DFT results

crystal & space group & case & functional & result & expt. \\
\hline
SnS₄ & P-1 & - & r²SCAN+rVV10 & density 3.31 g cm⁻³; energy relative to competing phases 34 meV atom⁻¹; crystal binding energy relative to isolated atoms 3.43 eV atom⁻¹ & - \\
Mn2V4O13 & C2/m & - & r²SCAN+U & density 3.71 g cm⁻³; energy relative to competing phases 104 meV atom⁻¹ & - \\
antifluorite potassium oxide & Fm-3m & - & DFT (r2SCAN) & density 2.43 g cm⁻³; energy relative to competing phases -194 meV atom⁻¹; crystal binding energy relative to isolated atoms 2.68 eV atom⁻¹ & density 2.32 g/cm³ (cubic, 298 K), cohesive energy 2.73 eV per atom \\
Rb₂SnTeO₆ & P-31c & - & r²SCAN+rVV10 & density 5.15 g cm⁻³; energy relative to competing phases -16 meV atom⁻¹; crystal binding energy relative to isolated atoms 4.18 eV atom⁻¹ & - \\
Ce₃Co₅Ni & Imma & - & DFT (PBE) & density 9.64 g cm⁻³; energy relative to competing phases -5 meV atom⁻¹; crystal binding energy relative to isolated atoms 5.05 eV atom⁻¹; total DOS at the Fermi energy 0.97 per eV per atom & - \\
CaMg₂SbAs & P3m1 & - & DFT (r2SCAN) & density 3.67 g cm⁻³; energy relative to competing phases 24 meV atom⁻¹; crystal binding energy relative to isolated atoms 3.17 eV atom⁻¹ & - \\
AgBiTe2 & R-3m & - & DFT (r2SCAN) & density 8.01 g cm⁻³; energy relative to competing phases 22 meV atom⁻¹; crystal binding energy relative to isolated atoms 2.61 eV atom⁻¹ & AgBiTe2 (phase not stated): density 8.14 g/cm³ (X-ray density) \\
SrSO4 & Pmn21 & - & r²SCAN+rVV10 & density 3.56 g cm⁻³; energy relative to competing phases 50 meV atom⁻¹; crystal binding energy relative to isolated atoms 5.17 eV atom⁻¹ & SrSO4 (Pnma): density 3.91 g/cm³ (298 K) \\
NaCaMoN3 & Cc & - & DFT (PBE) & density 3.40 g cm⁻³; energy relative to competing phases -20 meV atom⁻¹; crystal binding energy relative to isolated atoms 4.89 eV atom⁻¹ & - \\
FeSn2 & I4/mcm & - & DFT (r2SCAN) & density 8.45 g cm⁻³; crystal binding energy relative to isolated atoms 3.60 eV atom⁻¹; total DOS at the Fermi energy 0.184 per eV per atom & - \\
Cs₃Pd₆Se₈ & Amm2 & - & DFT (r2SCAN) & density 5.27 g cm⁻³; energy relative to competing phases 33 meV atom⁻¹; crystal binding energy relative to isolated atoms 3.49 eV atom⁻¹; total DOS at the Fermi energy 0.44 per eV per atom & - \\
Zr₃AlN & Cmcm & - & r²SCAN+rVV10 & density 6.01 g cm⁻³; energy relative to competing phases -44 meV atom⁻¹; crystal binding energy relative to isolated atoms 6.42 eV atom⁻¹; total DOS at the Fermi energy 0.51 per eV per atom & - \\
MnFeF₆ & C2 & - & r²SCAN+U & density 3.70 g cm⁻³ & - \\
BaSrF₄ & P2₁/m & - & DFT (r2SCAN) & density 5.12 g cm⁻³; energy relative to competing phases 37 meV atom⁻¹; crystal binding energy relative to isolated atoms 5.40 eV atom⁻¹ & - \\
Ra₃AsAt₂I & Pmmm & - & DFT (r2SCAN) & density 5.95 g cm⁻³ & - \\
Ta5Ni2Ge3 & P4/mbm & - & DFT (r2SCAN) & density 13.37 g cm⁻³; energy relative to competing phases 163 meV atom⁻¹; crystal binding energy relative to isolated atoms 6.33 eV atom⁻¹; total DOS at the Fermi energy 0.48 per eV per atom & - \\
La₃Pd₄Zn₄ & Immm & - & DFT (PBE) & density 7.96 g cm⁻³; energy relative to competing phases -9 meV atom⁻¹; crystal binding energy relative to isolated atoms 3.60 eV atom⁻¹; total DOS at the Fermi energy 0.52 per eV per atom & - \\
Zn₂CoMnO₄ & Pc & - & r²SCAN+U+rVV10 & density 5.30 g cm⁻³; energy relative to competing phases 26 meV atom⁻¹ & - \\
LiCuMnTe₂ & Fdd2 & - & DFT (r2SCAN) & density 5.25 g cm⁻³; crystal binding energy relative to isolated atoms 3.20 eV atom⁻¹ & - \\
Cs2MnPdCl6 & P4/mmm & - & r²SCAN+U & density 4.05 g cm⁻³; energy relative to competing phases 17 meV atom⁻¹ & - \\
TlNbOBr4 & P4 & - & r²SCAN+rVV10 & density 5.20 g cm⁻³; energy relative to competing phases 42 meV atom⁻¹; crystal binding energy relative to isolated atoms 3.93 eV atom⁻¹ & - \\
LiCaAl4 & F-43m & - & DFT (r2SCAN) & density 2.16 g cm⁻³; energy relative to competing phases 56 meV atom⁻¹; crystal binding energy relative to isolated atoms 3.19 eV atom⁻¹; total DOS at the Fermi energy 0.60 per eV per atom & - \\
Hf3Cd & Pm-3n & - & DFT (r2SCAN) & density 12.64 g cm⁻³; crystal binding energy relative to isolated atoms 5.01 eV atom⁻¹; total DOS at the Fermi energy 0.868 per eV per atom & - \\
ferrous chloride & I-42d & - & r²SCAN+U & density 2.60 g cm⁻³ & FeCl2 (CdCl2 type, R-3m): density 3.16 g/cm³ (artificial material) \\
FeGeF₆ & R-3 & - & DFT (r2SCAN) & density 4.14 g cm⁻³; energy relative to competing phases -41 meV atom⁻¹; crystal binding energy relative to isolated atoms 4.29 eV atom⁻¹ & - \\
CoAsO4 & P312 & - & r²SCAN+U & density 5.63 g cm⁻³; energy relative to competing phases 59 meV atom⁻¹; total DOS at the Fermi energy 0.08 per eV per atom & - \\
CrFe₂Ni & P4/mmm & - & DFT (r2SCAN) & density 7.92 g cm⁻³; energy relative to competing phases 78 meV atom⁻¹; crystal binding energy relative to isolated atoms 4.35 eV atom⁻¹; total DOS at the Fermi energy 0.36 per eV per atom & - \\
Zn2Mn3OsO8 & R-3m & - & DFT (r2SCAN) & density 6.55 g cm⁻³; crystal binding energy relative to isolated atoms 4.79 eV atom⁻¹; total DOS at the Fermi energy 0.236 per eV per atom & - \\
Gd₅CuSb₃ & P6₃/mcm & - & DFT (PBE) & density 8.46 g cm⁻³; energy relative to competing phases 16 meV atom⁻¹; crystal binding energy relative to isolated atoms 4.20 eV atom⁻¹; total DOS at the Fermi energy 1.13 per eV per atom & - \\
europium(II) metasilicate & Cmc2₁ & - & DFT (r2SCAN) & density 5.24 g cm⁻³; energy relative to competing phases 62 meV atom⁻¹; crystal binding energy relative to isolated atoms 6.21 eV atom⁻¹; total DOS at the Fermi energy 0.11 per eV per atom & - \\
NaTiCl₄ & Cmcm & - & r²SCAN+rVV10 & density 2.53 g cm⁻³; crystal binding energy relative to isolated atoms 3.85 eV atom⁻¹ & - \\
TiNiP & P6₃/mmc & spin-restricted & DFT (r2SCAN) & density 5.81 g cm⁻³; crystal binding energy relative to isolated atoms 5.23 eV atom⁻¹; total DOS at the Fermi energy 0.74 per eV per atom & - \\